crystal	space group	system	theory	remark	hole mass (harmonic mean over directions) [m_e]
post-aragonite calcium carbonate	Pmmn	4 GPa	rSCAN	doubtful	1.374
Mg2CdS2Te	Cmc21	+4.5% biaxial strain in the (001) plane, other dimensions held	DFT (r2SCAN)	doubtful	2.118
ordered Cd2Sn0.5Si0.5O4	P2/m	3 GPa	optB88-vdW	doubtful	4.787
C6H6IP	P21/m	2 GPa	r2SCAN+D3(BJ)	-	1.627